Computed values

Q: What does r2SCAN give for GaGdPt (P6̄2m, #189)?
A: The net magnetic moment μ is 2.5 μB/atom.

Task: estimate the r2SCAN result for N₃Th₂V (Immm, #71).
Answer: net magnetic moment μ 0.0 μB/atom

Q: What does r2SCAN give for Gd₂CHF (P3m1, #156)?
A: The net magnetic moment μ is 0.0 μB/atom.

Q: What does r2SCAN give for N₃Zr₄ (R3̄m, #166)?
A: The net magnetic moment μ is 0.0 μB/atom.

Q: What does PBEsol give for AcBiO₆Ra₂ (R3̄, #148)?
A: The net magnetic moment μ is 0.0 μB/atom.

Q: What does r2SCAN give for LiYCu2O4 (I41/a)?
A: The net magnetic moment μ is 0.0 μB/atom.

Q: What does r²SCAN+U give for Y3UO6 (R-3) (remark: the magnetic order is undecided)?
A: The net magnetic moment μ is 0.3 μB/atom.

Task: estimate the r²SCAN+rVV10 result for BaCsInTe₅Th (Cmc2₁, #36).
Answer: net magnetic moment μ 0.0 μB/atom

Q: What does r2SCAN give for CrIr₃ (P6₃/mmc, #194)?
A: The net magnetic moment μ is 0.2 μB/atom.

Task: estimate the r²SCAN+rVV10 result for Au₃BiI₆ (R3, #146).
Answer: net magnetic moment μ 0.0 μB/atom

Task: estimate the r²SCAN+U result for Mg₂Ni₄O₈Pt (I4/mmm, #139).
Answer: net magnetic moment μ 0.0 μB/atom

Q: What does r2SCAN give for CsF₃MoO₂ (Imma, #74)?
A: The net magnetic moment μ is 0.0 μB/atom.

Q: What does r2SCAN give for P₃TlZn₄ (P4/mmm, #123)?
A: The net magnetic moment μ is 0.0 μB/atom.

Task: estimate the r²SCAN+rVV10 result for La₂SnTe₃ (P2₁/m, #11).
Answer: net magnetic moment μ 0.0 μB/atom

Task: estimate the PBE result for Ta8V2O7 (I4/mmm).
Answer: net magnetic moment μ 0.0 μB/atom

Task: estimate the r²SCANh result for barium metatitanate (Cmcm, #63).
Answer: net magnetic moment μ 0.0 μB/atom

Task: estimate the PBE result for Cs₂I₆Th (Fm3̄m, #225).
Answer: net magnetic moment μ 0.0 μB/atom

Q: What does r²SCAN+U give for double perovskite CoMn₂O₆Re?
A: The net magnetic moment μ is 0.0 μB/atom.

Task: estimate the PBEsol result for CsPaSe₃ (Pm3̄m, #221).
Answer: net magnetic moment μ 0.0 μB/atom

Task: estimate the r2SCAN result for ClPt₄Sb₂Te₂ (P2/m, #10).
Answer: net magnetic moment μ 0.0 μB/atom

Task: estimate the PBE result for Ir₂RhSi (I4/mcm, #140).
Answer: net magnetic moment μ 0.0 μB/atom

Task: estimate the r²SCAN+rVV10 result for BaP₃ (P2₁/c, #14).
Answer: net magnetic moment μ 0.0 μB/atom

Q: What does r2SCAN give for KLaS₆Ti₂ (C2/m, #12)?
A: The net magnetic moment μ is 0.0 μB/atom.

Q: What does r2SCAN give for FePdPt (P4/mmm, #123)?
A: The net magnetic moment μ is 1.3 μB/atom.

Q: What does r2SCAN give for nickel thioindate (P3̄m1, #164)?
A: The net magnetic moment μ is 0.0 μB/atom.

Task: estimate the r²SCANh result for O₆PbTi₂ (P3̄1m, #162).
Answer: net magnetic moment μ 0.0 μB/atom

Q: What does r2SCAN give for LiFe2Pd4Cu (R-3m)?
A: The net magnetic moment μ is 1.0 μB/atom.

Q: What does rev-vdW-DF2 give for silver tetrafluoroaurate (I4/mcm, #140)?
A: The net magnetic moment μ is 0.0 μB/atom.

Task: estimate the r2SCAN result for BLiNi (P2₁/c, #14).
Answer: net magnetic moment μ 0.0 μB/atom

Task: estimate the r²SCAN+rVV10 result for AsBiMn₂Na₂ (P4mm, #99).
Answer: net magnetic moment μ 0.0 μB/atom

Q: What does r²SCAN+U give for BaFe₂O₃ (Immm, #71)?
A: The net magnetic moment μ is 0.0 μB/atom.

Q: What does PBE give for MnO₆PbTe (P312, #149)?
A: The net magnetic moment μ is 0.0 μB/atom.